r²SCAN+rVV10 run on osmium tetraphosphide (OsP₄) (C222₁) finished: hole mass (harmonic mean over directions) = 0.362 m_e
GGA-PBEsol run on Y₂TaNbO₈ (Pnc2), at 12 GPa (remark: doubtful) finished: hole mass (harmonic mean over directions) = 3.507 m_e
GGA-PBEsol run on indium(II) sulfide (InS) (Pnnm) finished: hole mass (harmonic mean over directions) = 0.322 m_e
r²SCAN+SOC run on SnPb₂TeO₄Br₂ (Amm2), +2.4% biaxial strain in the (100) plane finished: hole mass (harmonic mean over directions) = 1.252 m_e, energy relative to the unstrained cell = 6.299 meV/atom, mean in-plane stress, positive in tension = 1.947 GPa